Calculated properties

With DFT (r2SCAN), we obtain for TiMnGe in P-62m an average energy of a set of vacancies of 1.59 eV.
Calculations on PaGe in Fm-3m with DFT (r2SCAN) yield an average energy of a set of vacancies of 3.25 eV.
With DFT (r2SCAN), we obtain for YSi in Pnma an average energy of a set of vacancies of 2.19 eV.
Calculations on CaThGe2 in Cmcm with DFT (r2SCAN) yield an average energy of a set of vacancies of 2.02 eV.
With DFT (r2SCAN), we obtain for B2 NiBe an average energy of a set of vacancies of 1.18 eV.
With DFT (r2SCAN), we obtain for Ru5ZnAl7 in Cmmm an average energy of a set of vacancies of 0.71 eV.
With DFT (r2SCAN), we obtain for Sc2OsSi2 in C2/m an average energy of a set of vacancies of 2.37 eV.
Calculations on Zr2Cu2GeSi in Cmcm with DFT (r2SCAN) yield an average energy of a set of vacancies of 2.40 eV.
With DFT (r2SCAN), we obtain for B2 ScRh in Pm-3m an average energy of a set of vacancies of 1.91 eV.
Calculations on Th3Ir4Si4 in Immm with DFT (r2SCAN) yield an average energy of a set of vacancies of 1.95 eV.
With r²SCAN+rVV10, we obtain for ordered SrGa0.5Al0.5 in Amm2 an average energy of a set of vacancies of 1.41 eV.
With DFT (r2SCAN), we obtain for Nb2MnFeRuSi in P21/m an average energy of a set of vacancies of 2.51 eV.